DFT results

DFT (LDA) gives tetragonal Ca₅Au₄In (space group P4/mmm, #123) (remark: doubtful: it includes the strain energy of another functional's geometry) a ΔEf of -0.7 eV atom⁻¹.
vdW-DF2 gives monoclinic K₄InBrCl₄ (space group Cm, #8) (remark: doubtful: it includes the strain energy of another functional's geometry) a ΔEf of -2.2 eV atom⁻¹.
MACE-MPA-0+D3(BJ) (machine-learned potential) predicts that pyrochlore lead pyrotantalate has a ΔEf of -2.5 eV atom⁻¹.
PET-MAD-S 1.6 (machine-learned potential) predicts that W3B2 (space group P4/mbm) has a ΔEf of -0.3 eV atom⁻¹.
DFT (r2SCAN) predicts that triclinic Ag₃AuSn₂S₄Te₂ (space group P1, #1) (remark: doubtful: it includes the strain energy of another functional's geometry) has a ΔEf of -0.2 eV atom⁻¹.
DFT-PBEsol gives Mg2LaPd2 (space group I4/mmm) a ΔEf of -0.6 eV atom⁻¹.
N12 gives triclinic Ca₂AlGaO₅ (space group P1, #1) (remark: doubtful: it includes the strain energy of another functional's geometry) a ΔEf of -2.7 eV atom⁻¹.
DFT-PBEsol predicts that monoclinic Zr₂TiN₂ (space group C2/m, #12) has a ΔEf of -1.7 eV atom⁻¹.
DFT-PBEsol gives tetragonal SrZn₂GeSi (space group I4mm, #107) a ΔEf of -0.4 eV atom⁻¹.
rVV10 gives orthorhombic TaWS₄ (space group Pmma, #51) a ΔEf of -1.0 eV atom⁻¹.
SG4 gives tetragonal Hf₂TiGe₂ (space group P4/mbm, #127) (remark: doubtful: it includes the strain energy of another functional's geometry) a ΔEf of -0.8 eV atom⁻¹.
DFT (r2SCAN) gives Ta2VMn2Co (space group Cmcm) a ΔEf of -0.1 eV atom⁻¹.